First-principles data

Calculations on a Lu16 O16 Se7 Te1(131̄) slab in C2/m with r²SCAN yield a surface formation energy of 0.83 J m⁻².
With r²SCAN+rVV10, we obtain for lead titanium oxide (Pb₃TiO₅) in P2₁ a ΔHf of -1.97 eV/atom.
Calculations on F12 H12 Hf1 Nb1 O4 in P1̄ with HSE yield a calculated Eg of 2.54 eV.
Calculations on magnesium iridium germanide (Mg₂IrGe₂) in C2/m with r²SCAN yield a volume per atom of 17.9 A^3/atom.
With r²SCAN, we obtain for ThPtAl₄ intermetallic in Cmcm a magnetization M of 0.00 Bohr magnetons per atom.
Calculations on hafnium zirconium nitride (Hf₆Zr₃N) in Cmc2₁ with r²SCAN yield a ΔHf of -0.42 eV/atom.
With r²SCAN, we obtain for cadmium carbodiimide in I4̄2d an incompressibility of 47 GPa.
With r²SCAN, against HSE06's band edges, we obtain for a Cd self-interstitial in As4 Be1 Cd1 Ge2 in I4̄ a donor ionization energy of 0.49 eV and a depth of the defect's deepest level from the nearer band edge of 0.49 eV.
Calculations on ZrAuIn in F-43m with r²SCAN+rVV10 yield an incompressibility of 123 GPa.
With the study of doping limits (r²SCAN, against HSE06's band edges), we obtain for zinc beryllium sulfide (Zn₄BeS₅) in I4̄m2 an EC − EF at the n-type doping limit of 0.77 eV, an E_pin(p-type) − E_VBM of -0.22 eV and a higher of the two doping limits, each measured into the gap from its band edge of 0.77 eV.
With a learned potential, in random cells that it relaxed and DFT didn't, we obtain for Lu3Co2Al3 in Cmcm (pair: Al Co) an ordering energy ΔE_ord from a machine-learned interatomic potential, in cells optimised with that potential and not with DFT of 75 meV atom⁻¹.
Calculations on Fe in an interstitial position in magnesium zirconium nitride (MgZr₃N) in Pm3̄m with r²SCAN yield an E_bind (single Fe interstitial) of -2.16 eV, a relaxation volume Ω_rel of an interstitial iron atom of 7.2 Å³ and a change in total magnetic moment of the cell on adding one Fe atom of 0.00 μB.
With r²SCAN, we obtain for Fe3In3Si2 in P-1 a magnetization M of 0.00 Bohr magnetons per atom.
Calculations on the (0001) surface of barium strontium iron oxide (BaSrFe₄O₈) in P3̄1m with r²SCAN+U yield an IP of 3.51 eV.
Calculations on hafnium zirconium oxide (Hf₆Zr₃O) in Cmc2₁ with r²SCAN yield a G-modulus of 67 GPa and a tensile modulus of 170 GPa.
With r²SCAN, we obtain for CsCl-type LiPd in Pm-3m a G-modulus of 32.2 GPa and a tensile modulus of 85.4 GPa.
With r²SCAN, we obtain for Zr32C31 in Pm-3m (no spin) a volume per atom of 13.3 A^3/atom.
Calculations on zinc hafnium fluoride (ZnHfF₆) in R3̄ with r²SCAN yield a magnetization M of 0.00 Bohr magnetons per atom.
Calculations on a copper iron diselenide(001) slab in P4̄2m (slab: large) with r²SCAN yield a hydrogen adsorption energy calculated with the r²SCAN functional of 0.55 eV.
Calculations on Sb(N3)3 in R-3 with r²SCAN+rVV10 yield a G-modulus of 10 GPa and a tensile modulus of 25 GPa.
With r²SCAN, we obtain for the (001) surface of Tl4ThTe4 in C2/m a surface formation energy of 0.08 J m⁻².
With the study of adsorption in HSE06 (starting from r²SCAN's structures), we obtain for the (001) surface of cerium nickel rhodium boride (Ce₂Ni₂Rh₄B) in I4/mmm a ΔE_N* (HSE06) of -0.11 eV, a ΔE_O* (HSE06) of -1.16 eV and a HSE06 adsorption energy of N relative to that of O of 1.053 eV.
Calculations on the (001) surface of copper nickel oxide (Cu₂NiO₃) in Pmmn with r²SCAN yield a hydrogen adsorption energy calculated with the r²SCAN functional of -0.22 eV, a sulfur adsorption energy calculated with the r²SCAN functional of 1.13 eV and a r2SCAN-calculated ΔΔE_ads(H − S) of -1.35 eV.
With r²SCAN, from the Fermi surface, we obtain for cobalt zinc silicide (Co₂ZnSi) in Fm3̄m a ⟨ωp⟩ of 4.77 eV.
With r²SCAN, we obtain for the (201) surface of TiIn in P4/mmm a surface formation energy of 1.44 J m⁻².
With r²SCAN, we obtain for Cu in an interstitial position in yttrium hafnium nitride (YHf₃N₄) in P6₃/mmc (remark: with one N atom pushed out of its site, with the framework broken) an E_bind (single Cu interstitial) of -6.71 eV.
With HSE, we obtain for Ge1 Mg1 Na2 O4 in Pc a calculated smallest direct gap of 5.27 eV and a calculated band-gap energy (incl. SOC) of 5.16 eV.
Calculations on epsilon-VO(PO4) in Cc with r²SCAN yield a magnetization M of 0.00 Bohr magnetons per atom.
With a fit to the RPA's screening (on r²SCAN's bands), we obtain for Ruddlesden-Popper Ba₂ZrO₄ a reciprocal screening length of 1.38 Å⁻¹.
Calculations on Ca2BeN2 in P21/c with r²SCAN yield a magnetization M of 0.00 Bohr magnetons per atom.
Calculations on Be1 Mg15 S8 Te8 in C2 with HSEsol yield a calculated band-gap energy (incl. SOC) of 3.21 eV, a mass density of 3.24 g/cm³ and an energy relative to competing phases of 73 meV atom⁻¹.
Calculations on the (011) surface of nickel rhodium silicide (Ni₃RhSi₄) in P2₁/m (nonmagnetic calculation) with RPBE yield a work function of 4.49 eV.